First-principles data

[PET-MAD-S 1.6 (machine-learned potential)] SnGeSi4 (space group Imm2): enthalpy of formation = 0.1 eV per atom